DFT results

ScAu2(001) (#139), 4.4-Å-thick slab by r²SCAN (remark: doubtful: it includes the strain energy of another functional's geometry) => surface energy γ 1.36 J m⁻²